[HSE06 on r2SCAN geometries] Si (silicon) (#227), Ta dopant on the Si lattice site at the Shockley partial with 90° between its line and Burgers vector, Burgers vector 1/6⟨112⟩, line along ⟨110⟩, glide plane (111), core structure: glide set, with the single-period reconstruction, one defect per 15.4 Å of line (remark: the same calculation in r2SCAN missed its lab check; the clean core has a lower form, which was corrected for): defect–dislocation binding energy for q = 0, positive for attraction = 1.78 eV, defect–dislocation binding energy for q = +1, positive for attraction = 1.74 eV, defect–dislocation binding energy for q = -1, positive for attraction = 1.92 eV